an isolated Br⁰–In⁰ atom pair (zero of energy at infinitely separated atoms, lowest electronic state obtained) was studied in scalar-relativistic r²SCAN (remark: not checked against measurements), where its pair interaction energy at an interatomic distance of 2.2 Å equals -3.383 eV.